Computed values

When a neutral missing O atom (VO) in barium digermanate (BaGe2O5) (space group Cmce) is calculated with DFT-r2SCAN, the change in total supercell magnetisation on introducing a vacancy is 0.00 Bohr magnetons.